DFT results

thermal ALD of Ru on Ru(0001) from RuOF4, then HCHO, doses: 10 Pa for 2 s then 100 Pa for 10 s, with 5 s purges by a mean-field microkinetic model on r2SCAN+rVV10//rev-vdW-DF2 (worse than guessing on published processes) (remark: this model missed its lab check; depends on steps whose barriers are unknown; self-limited growth) -> net Ru growth per cycle (400 °C) 0.81 atoms/nm²
thermal ALD of RuSi on Ru/Si-terminated CsCl-type RuSi(110) from Ru(CO)5, then SiH3N(CH3)2, doses: 10 Pa for 2 s then 100 Pa for 10 s, with 5 s purges by a mean-field microkinetic model on r2SCAN+rVV10//rev-vdW-DF2 (worse than guessing on published processes) (remark: this model missed its lab check; growth from the precursor alone may be false; the model has no sink for the precursor's carbon, so any that stays limits growth; saturation is unsure, as dense layers rebuild the surface; no growth of RuSi, with solid C favoured; that may be false, as this functional puts deposition too far uphill; not yet steady) -> net Ru growth per cycle (100 °C) 0.089 atoms/nm², net Si growth per cycle (100 °C) 0.049 atoms/nm²